Calculated properties

Formula, Space group, Case, Theory, Remark, Result, lab value
Ba₂MgAu₃Zn₄, "P4̄m2, #115", "Cd_Mg center, 1 of 4 replaced", optB88-vdW, doubtful: it includes the strain energy of another functional's geometry, ΔE_sub 0.1 eV, -
BeCdSSe, "P3m1, #156", "neutral V_S center, 36-site supercell, all Δμ = 0 relative to the elemental phases", DFT-r2SCAN, -, defect formation energy 3.4 eV, -
NbRhPtCu, "I4̄m2, #119", -, DFT-PBEsol, -, density of states within about 0.4 eV of the Fermi energy 0.431 states/eV per atom, -
IrCoCu₂Al₆, "P3m1, #156", -, SevenNet-l3i5 (machine-learned potential), -, elastic modulus C44 37.47 GPa; Poisson's ratio (Voigt–Reuss–Hill average) 0.347, -
hexagonal close-packed Al(101̄1) slab, -, 19.6 Å slab, r²SCAN+D3(BJ)-ATM, -, surface energy γ 1.1 J/m^2, "Al (Fm-3m): mean surface energy 1.14 J/m² (at 23-32% of melting temperature, possibly oxidized surface, void annealing)"
Zn2CuGaS4, I-42m, -, PET-MAD-S 1.6+D3(BJ) (machine-learned potential), -, elastic modulus C44 46.28 GPa; Poisson's ratio (Voigt–Reuss–Hill average) 0.318; polycrystalline longitudinal sound velocity 5.319 km/s; transverse sound velocity v_t of the polycrystalline aggregate 2.746 km/s; elastic Debye temperature θ_D 344.3 K, -
NiCu2, P-3m1, -, EAM (force field), -, V/N 12 Å³ per atom, -
LaGa₂Ge₂, "P3̄m1, #164", "neutral V_Ga center, 30-atom host supercell", r²SCAN+D3(BJ), -, density of states within about 0.4 eV of the Fermi energy 0.277 states/eV per atom, -